Compound, Space group, Method, Mean atomic volume [Å^3/atom]
Pb2GeSSe2, Immm, AM05, 26.2